| Compound | Space group | Functional | Result |
|---|---|---|---|
| Gd2RuAl3 | P63/mmc, hexagonal | DFT (r2SCAN) | quadrupole coupling size (Ru) 8.36 MHz; highest NQR line (Ru) 2.51 MHz; field gradient Vzz (Al) -2.17 ×10²¹ V/m²; field gradient's asymmetry (Al) 0.08; quadrupole coupling size (Al) 7.68 MHz; highest NQR line (Al) 2.30 MHz |
| Ba3Zn4Al4 | I-43m, cubic | DFT (r2SCAN) | quadrupole coupling size (Zn) 4.29 MHz; highest NQR line (Zn) 1.29 MHz; field gradient Vzz (Al) 0.93 ×10²¹ V/m²; field gradient's asymmetry (Al) 0.00; quadrupole coupling size (Al) 3.28 MHz; highest NQR line (Al) 0.984 MHz |